Calculated properties

compound; space group; functional; remark; net magnetic moment μ [μB per atom]
Pb8Zr7TcO23F; P1, #1; DFT-r2SCAN; the magnetic order is undecided; 0.05
SnGe2O5; Pbam; DFT-r2SCAN; -; 0.00
HfSeS; P-3m1, #164; DFT-r2SCAN; -; 0.00
YBi4Te2; R-3m, #166; r2SCAN+D4; -; 0.00
Mg2OS; Pmmn, #59; DFT-r2SCAN; -; 0.00
Ge3Se5F2; P21; HSE06+D3; -; 0.00
LaPd5CuSn; P4/mmm, #123; DFT-r2SCAN; -; 0.00
CuAu-ordered copper aluminum disulfide; -; DFT-r2SCAN; -; 0.00
Ba6Mg19Al5; F-43m, #216; DFT-r2SCAN; -; 0.13
Li2CoO3; C2/m, #12; r2SCAN+U; -; 0.00
Tl2ThI6; C2/c, #15; r2SCAN+rVV10; -; 0.00
MnV2Se3; P-6m2; DFT-r2SCAN; -; 0.00
Bi2Sc3Hf4N6; P-3m1, #164; DFT-r2SCAN; -; 0.00
La17ScRuZn17Si18; Cm; DFT-r2SCAN; the magnetic order is undecided; 0.04
CaCo4B; P6/mmm, #191; DFT-r2SCAN; -; 0.00
Ta2ReN; R-3m, #166; DFT-r2SCAN; -; 0.00
TiNi6Pt4ZnAl8; I4/mmm, #139; DFT-r2SCAN; -; 0.00
hexaiododisilane (SiI3); Pnma, #62; HSE06+D3; -; 0.00
W9S16; Cmcm, #63; r2SCAN+rVV10; -; 0.00
GaAlAs2O8; P-31m, #162; r2SCAN+rVV10; -; 0.00
Hf2O3Te; P21/c; r2SCAN+rVV10; -; 0.00
Mg15HfBeSi15As24P8; P1, #1; r2SCANh; -; 0.00
GaGeSe; R-3m, #166; vdW-DF-cx; -; 0.00
LiCu2Cd4Ga3Se10; C2, #5; DFT-r2SCAN; -; 0.00
Li5Ga4Al11O10N10; Pmc21, #26; DFT-HSE06; -; 0.00
ScAsS3; Pnma; DFT-HSE06; -; 0.00
Ba3Pb2TiO9; P-3m1; DFT-HSE06; -; 0.00
Zr7N9; P-31m, #162; DFT-r2SCAN; -; 0.00
Rb2PaTaO6; P63/mmc, #194; DFT-r2SCAN; -; 0.00
CaBe8N6; R-3; DFT-r2SCAN; -; 0.00
NaSc36As32Te8; P3m1; r2SCAN+rVV10; -; 0.00
Ti6Fe5In2; Cmmm, #65; DFT-PBEsol; -; 0.00